{"formula": "dissociative ionization of gaseous Nb(SiH3)F4 by electron impact to give NbF4 + SiH3⁺ + 2 e⁻", "xc": "PBE0-D3(BJ)//ωB97X-D3(BJ)", "remark": "not checked against measurements", "thermochemical threshold E_th(0 K) [eV]": 9.95}
{"formula": "bare (110) surface of rutile SnO2", "case": "reaction Sn(CF3COO)2* + CF3COOH(g) → Sn(CF3COO)3* + H* (on O) at a top Sn atom (originally bonded to 5 O), simulation cell with a 1.29 nm² cross-section parallel to the surface", "xc": "HSE06-D3(BJ)//r²SCAN+rVV10", "remark": "not checked against measurements; a state may be metastable; sensitive to the slab's thickness", "reaction energy ΔE for taking up the ligand [eV]": -1.19}
{"formula": "Al2O3(0001) (α phase, clean surface)", "case": "C atom (bonded to 3 H and Si; one of 6 alike) of intact adsorbed SiMe3(NHSiMe3), adsorbate coverage of 0.73 per nm²", "xc": "HSE06 ΔSCF on r²SCAN+rVV10 geometries", "remark": "not checked against measurements", "core-level C 1s binding-energy shift (relative to C bonded to 3 H and Si in gaseous SiMe3(NHSiMe3)) [eV]": -0.38}
{"formula": "K + Fe system (two neutral atoms in free space)", "case": "putative electronic ground state", "xc": "scalar-relativistic r²SCAN", "energy of the next electron configuration found above the lowest at 0.3 Å separation [eV]": 0.88, "energy of the next electron configuration found above the lowest at 0.4 Å separation [eV]": 0.88, "energy of the next electron configuration found above the lowest at 0.45 Å separation [eV]": 0.62, "energy of the next electron configuration found above the lowest at 0.5 Å separation [eV]": 0.41, "energy of the next electron configuration found above the lowest at 1 Å separation [eV]": 0.33, "energy of the next electron configuration found above the lowest at 1.1 Å separation [eV]": 0.38}
{"formula": "the transition state for diffusion of O into the Ru(10-10) surface", "case": "1.4 O atoms/nm², between its most stable site up to 2.15 Å deep and that 2.15 to 4.3 Å deep", "xc": "rev-vdW-DF2", "Δr_max (host atoms) [angstrom]": 0.49, "E_strain(host) [eV]": 2.25}
{"formula": "non-crystalline In-Ga oxide of metal composition In:Ga = 2:1", "case": "H atom (neighbours In at 1.88 Å (which has 5 O), In at 1.93 Å (5 O); nearest O at 2.80 and 2.83 Å) at an O vacancy holding one H (charge 0; as H on metal; the missing O was bonded to 2 In and 1 Ga; nearest metals In at 1.9 Å, In at 2.0 Å, Ga at 2.7 Å, In at 3.4 Å and In at 3.6 Å)", "xc": "DFT-r2SCAN", "remark": "a learned potential made the glass; it may ionize in a larger cell; this form is never the stable one in HSE06", "integrated s spin density within the atom's PAW sphere [electrons]": 0.006}
{"formula": "amorphous In-Ga-Zn oxide (In:Ga:Zn = 5:1:6)", "case": "Zn atom (bonded to 4 O; 2.63 Å from the defect) at interstitial H (charge +1; as a hydroxyl; nearest metals Zn at 2.5 Å, Zn at 2.6 Å, In at 2.7 Å, In at 3.0 Å and Zn at 3.3 Å)", "xc": "LAK on r²SCAN geometries", "remark": "such values missed their lab check; a learned potential made the glass", "⁶⁷Zn C_Q [MHz]": -20.1}
{"formula": "InGaZnO4 quenched into the amorphous state at 3 K ps⁻¹", "case": "O atom (neighbours In at 2.08 Å (which has 5 O), In at 2.10 Å (4 O), In at 2.17 Å (6 O); 2.85 Å from the defect) at an O vacancy (charge 0; the missing O was bonded to 1 In, 1 Ga and 2 Zn; nearest metals Ga at 1.7 Å, Zn at 1.7 Å, In at 2.6 Å, Zn at 2.8 Å and Ga at 3.7 Å)", "xc": "LAK on r²SCAN geometries", "remark": "such values missed their lab check; a learned potential made the glass", "¹⁷O C_Q [MHz]": 3.70, "electric-field-gradient (EFG) asymmetry η": 0.07}
{"formula": "Ru-site Ir in amorphous Ru50Ti50", "case": "site-averaged", "xc": "DFT-r2SCAN", "remark": "not checked against measurements; a learned potential made the glass; sites were chosen for an easy hop of the host's atom", "attractive interaction energy with a neighbouring Ru vacancy (negative if repulsive) [eV]": 0.16, "migration barrier into a neighboring Ru vacancy [eV]": 0.70}
{"formula": "wz-Al0.67Sc0.33N with a cation-site La concentration of 8.33%", "case": "fully relaxed Al28Sc16La4N48 supercell, one special quasi-random structure", "xc": "DFT-HSE06", "remark": "this method missed its lab check", "calculated energy band gap (counting any defect levels) [eV]": 3.81}
{"formula": "reaction (MeCp)* → cyclo[C(CH2)CHCHCHCH]* + H* on Ir(211)", "xc": "RPBE//rev-vdW-DF2", "E_a from the adsorbed reactant [eV]": 0.65}
{"formula": "wz-AlN with a cation-site Lu concentration of 33.3%", "case": "(0001)-oriented film at 0% biaxial strain, single Al32Lu16N48 special quasirandom structure, monodomain", "xc": "DFT-PBEsol", "remark": "not checked against measurements", "elastic stiffness constant C11 [GPa]": 269, "elastic stiffness constant C12 [GPa]": 136, "elastic stiffness constant C13 [GPa]": 125, "elastic stiffness constant C33 [GPa]": 209, "elastic stiffness constant C44 [GPa]": 84}
{"formula": "AlN(0001) with 0.75 ML NH2 + 0.25 ML NH3 on the surface Al atoms", "case": "reaction N-H* + Ru(EtCp)(NC4H4) → N-Ru(NC4H4)* + EtCpH (Ru(EtCp)(NC4H4) = (ethylcyclopentadienyl)(pyrrolyl)ruthenium), 1.00 nm² periodic slab, gas held at 10 Pa", "xc": "transition-state theory on rev-vdW-DF2//r²SCAN+rVV10", "remark": "this method missed its lab check on sticking probabilities; a higher saddle may lie on the way; a lower path may exist; crowded by its periodic images; the polar slab has an unscreened field; with estimated vibrations", "log k (base 10, k in s⁻¹) for the surface reaction from the adsorbed state at 250 °C": -10.4}
{"formula": "gaseous Mo(CO)5(N2)⁻", "case": "doublet, in loosely held pieces, anion of: pentacarbonyl(dinitrogen)molybdenum", "xc": "ωB97X-D3(BJ)", "vibrational zero-point energy [eV]": 1.267}
{"formula": "Be + Y system (two neutral atoms in free space)", "case": "spin treatment: unrestricted, state: lowest found", "xc": "scalar-relativistic r²SCAN", "difference between the numbers of majority- and minority-spin electrons at 0.1 Å": 5, "difference between the numbers of majority- and minority-spin electrons at 0.125 Å": 5, "difference between the numbers of majority- and minority-spin electrons at 0.15 Å": 5, "difference between the numbers of majority- and minority-spin electrons at 0.2 Å": 5, "difference between the numbers of majority- and minority-spin electrons at 0.25 Å": 5, "difference between the numbers of majority- and minority-spin electrons at 0.3 Å": 1}
{"formula": "reaction iPr-amd* → CH3CH(CH2)NC(CH3)NCH(CH3)CH3* + H* on Co/Si-terminated CoSi(100)", "case": "iPr-amd: N,N'-diisopropylacetamidinate", "xc": "optB88-vdW//rev-vdW-DF2", "remark": "the same calculation in rev-vdW-DF2 missed its lab check", "E_a from the adsorbed reactant [eV]": 0.67}
{"formula": "Σ5 (210)[001] symmetric tilt grain boundary in fluorite CoSi2", "xc": "DFT-r2SCAN", "remark": "may include another fault beside the boundary; a lower structure may exist", "largest interstitial site radius, taken to the nearest atomic centre rather than the atom's surface [angstrom]": 2.45}
{"formula": "silanol-terminated alpha-quartz SiO2 (0001) surface, 9.7 OH nm⁻², all geminal", "case": "etch step (*O)SiF3 + HF(g) → *OH + SiF4(g) (HF breaking the last Si-O back bond; once the site has reacted with 1 HF), simulation cell with a 1.44 nm² cross-section parallel to the surface", "xc": "r²SCAN+rVV10", "ZPE correction to the activation energy from the adsorbed state [eV]": -0.06, "ZPE correction to E_TS (referenced to separated reactants) [eV]": 0.02, "ZPE correction to the adsorption energy before reaction [eV]": 0.09, "ZPVE correction to ΔE_rxn (separated products relative to separated reactants) [eV]": 0.08}
{"formula": "cubic boron phosphide", "case": "substitutional Cl impurity at the P site, +2 charge state, 1 × 10²⁰ defects per cm³, excluding phonon scattering by free carriers", "xc": "r²SCAN + T-matrix and Boltzmann transport", "remark": "this method missed its lab check on dopants that give free carriers", "lattice thermal conductivity κ_L at 300 K for a boundary mean free path of 20 nm [W m-1 K-1]": 27.1, "lattice thermal conductivity κ_L at 300 K for a boundary mean free path of 100 nm [W m-1 K-1]": 59.7, "lattice thermal conductivity κ_L at 300 K for a boundary mean free path of 1000 nm [W m-1 K-1]": 96.5}
{"formula": "Ca + Mo system (two neutral atoms in free space)", "case": "lowest-lying state found, rV(r)/(Z_1Z_2) in atomic units", "xc": "scalar-relativistic r²SCAN", "remark": "not checked against measurements", "Coulomb screening factor for atoms 2 Å apart": 0.000267, "Coulomb screening factor for atoms 2.2 Å apart": 0.000114, "Coulomb screening factor for atoms 2.4 Å apart": 3.13e-05, "Coulomb screening factor for atoms 2.6 Å apart": -1.15e-05, "Coulomb screening factor for atoms 2.8 Å apart": -0.000102}
{"formula": "the reaction CH3N(CH2)CH3* → CH3N(CH2)CH2* + H* on Al-terminated RuAl(100)", "xc": "harmonic transition-state theory on optB88-vdW//rev-vdW-DF2", "remark": "the same calculation in rev-vdW-DF2 missed its lab check on barriers", "base-10 logarithm of the forward reaction rate constant in s⁻¹ at 200 °C": -1.3, "base-10 logarithm of the forward reaction rate constant in s⁻¹ at 300 °C": 1.1, "base-10 logarithm of the forward reaction rate constant in s⁻¹ at 400 °C": 2.8, "300 °C reverse rate constant per site at unit coverages, log10(k/s⁻¹)": 0.7}
{"formula": "T-phase (P42/nmc) ZrO2 (001) film with 6 layers of metal ions and vacuum on both sides", "case": "Miller indices refer to a 3.6 × 3.6 × 5.2 Å cell, 1 O per 26 Å² cell on each surface replaced by 2 F each", "xc": "LDA on r²SCAN+rVV10 geometries", "remark": "not checked against measurements", "parent-crystal ΔE vs. bulk monoclinic (P21/c) [meV per cation]": 54.7}
{"formula": "4H-silicon carbide", "case": "complex formed by a substitutional N impurity at the C site and a substitutional Mg impurity at the Si site, polytype 4H, total charge Q = -1, local symmetry Cs", "xc": "HSE06 at r²SCAN's lattice", "⟨d(N–Si)⟩ over 3 Si neighbors of the defect N [angstrom]": 1.818}
{"formula": "180° (11-20) domain wall in the R3c phase of LiTaO3", "case": "the Y wall", "xc": "DFT-PBEsol", "wall width 2ξ of a tanh profile [angstrom]": 2.8}
{"formula": "single Sn atom on freestanding 1H-WS2 monolayer with one S vacancy in the top S layer", "xc": "r²SCAN+rVV10", "remark": "not checked against measurements; assumes that the spin changes freely", "energy barrier for penetration through the sheet from above, measured from the landing site [eV]": 8.17, "crossing barrier from the lower face to the upper face, with the landed adatom as initial state [eV]": 6.22}
{"formula": "Br-loss channel forming WCl2⁻ in DEA to gaseous WCl2Br", "xc": "r²SCAN-D4//ωB97X-D3(BJ)", "remark": "not checked against measurements; includes a large, rough spin-orbit shift; a ground state's spin is unsure", "thermochemical threshold E_th(0 K) [eV]": 2.26}
{"formula": "hydroxylated monoclinic HfO2(-111) slab carrying 2.3 bridging and 2.3 terminal OH groups per square nanometer", "case": "band of the bend of OH bonded to two Hf (the 4th highest in wavenumber of 4 such; one mode per cell) at the reacting site after the step O-H* + SiMe3(NMe2) → O-SiMe3* + HNMe2, cell covering 1.3 square nanometres", "xc": "r²SCAN+rVV10", "remark": "such values missed their lab check in r2SCAN+rVV10; the product may have lower forms", "ν̃_harm [cm^-1]": 732, "harmonic wavenumber with deuterium substituted for hydrogen [cm^-1]": 538}
{"formula": "the aqueous conversion of [WO(C6H6O7)(OH)2] (distorted octahedral, singlet, ligand bound by 1 alcohol O and 2 carboxyl O, protonated at carboxyl O ×2) to [WO(C6H6O7)(OH)2(H2O)] (octahedral, singlet, ligand bound by 1 alcohol O and 1 carboxyl O, protonated at carboxyl O ×2)", "case": "balanced by liquid water; ligand, in any protonation state: citrate", "xc": "r²SCAN-D4/SMD//B3LYP-D4 with no outer waters", "remark": "not checked against measurements", "standard Gibbs energy change (ΔG°, 25 °C) [kJ mol⁻¹]": 22.1}
{"formula": "the reaction Co(acac)2(g) + Al(C2H5)3(g) → CoAl(s) + 6 C2H4(g) + 4 CO(g) + 5/2 H2(g)", "case": "acac: acetylacetonate", "xc": "rev-vdW-DF2", "remark": "this method missed its lab check, putting depositions too far uphill", "ΔE_rxn (electronic) [eV]": 8.13, "reaction free energy at 200 °C with each gas at 1 bar [eV]": -0.27, "reaction free energy at 300 °C with each gas at 1 bar [eV]": -1.78, "reaction free energy at 400 °C with each gas at 1 bar [eV]": -3.29}
{"formula": "cubic yttria", "sg": "#206", "case": "complex formed by a H interstitial and a substitutional N impurity at the O site, ground-state configuration in each charge state", "xc": "DFT-r2SCAN", "remark": "not checked against measurements", "lowest eigenvalue of the elastic dipole tensor in charge state 0 (positive for lattice expansion) [eV]": 0.6, "intermediate principal elastic dipole component, charge 0 (sign convention: positive = expansive) [eV]": 3.1, "highest principal component of the elastic dipole tensor, P_max (charge state 0, positive for expansion of the host) [eV]": 6.4}
{"formula": "dissociative ionization of gaseous Zn(SiCl3)Cl to ZnCl⁺ + SiCl3 + 2e⁻ by electron impact", "xc": "B2GP-PLYP-D3(BJ)//ωB97X-D3(BJ)", "remark": "not checked against measurements", "thermochemical threshold E_th(0 K) [eV]": 11.95}
{"formula": "Be + Br system (two neutral atoms in free space)", "case": "lowest-lying state found, measured from the free-atom dissociation limit", "xc": "scalar-relativistic r²SCAN", "remark": "not checked against measurements", "pair interaction energy at an interatomic distance of 0.35 Å [eV]": 855.5, "pair interaction energy at an interatomic distance of 0.4 Å [eV]": 622.7, "pair interaction energy at an interatomic distance of 0.45 Å [eV]": 455.2, "pair interaction energy at an interatomic distance of 0.5 Å [eV]": 336.3, "pair interaction energy at an interatomic distance of 0.6 Å [eV]": 193.0, "pair interaction energy at an interatomic distance of 0.7 Å [eV]": 118.6}